Compound  Functional  Closest B(ads)–Ir(surf) contact [angstrom]  Closest N(ads)–Ir(surf) contact [angstrom]  Length of the B–N bond in the adsorbed state [angstrom]  Longest N–C bond in the adsorbed species [angstrom]  d(C–C) in the adsorbate [angstrom]
BN(C(CH3)(NCH3))(CH3) on Ir(111)  rev-vdW-DF2  2.06  2.10  1.46  1.46  1.50